Computed values

According to r2SCAN+rVV10, Zn2BrCl3 [Pmm2] has a ΔH_f of -1.32 eV atom⁻¹.